At the a mean-field microkinetic model on rev-vdW-DF2 (worse than guessing on published processes) level, Rh deposition on Rh(111) by thermal ALD with sequential exposures to the amidinate Rh(Me-amd)(CO)2 and to HCHO (doses: 10 Pa for 2 s then 100 Pa for 10 s, with 5 s purges, Me-amd: N,N'-dimethylacetamidinate) (remark: this model missed its lab check; the model has no sink for the precursor's carbon, so any that stays limits growth; no growth of Rh, with solid C favoured; that may be false, as this functional puts deposition too far uphill; not yet steady) shows a net Rh GPC at 100 °C of 0.00 atoms/nm².

At the a mean-field microkinetic model on optB88-vdW//rev-vdW-DF2 (worse than guessing on published processes) level, thermal ALD of RhSi on Si-terminated MnP-type RhSi(011) (axes b < a < c) from Rh(Me-amd)(CO)2, then Si2H6 (doses: 10 Pa for 2 s then 100 Pa for 10 s, with 5 s purges, Me-amd: N,N'-dimethylacetamidinate) (remark: this model missed its lab check; growth from the precursor alone may be false; the precursor already loosens a ligand as it lands; the model has no sink for the precursor's carbon, so any that stays limits growth; no growth of RhSi, with solid Si3N4 favoured; that may be false, as this functional puts deposition too far uphill; not yet steady) shows a net Rh GPC at 100 °C of 0.017 atoms/nm² and a net Si GPC at 100 °C of 0.021 atoms/nm².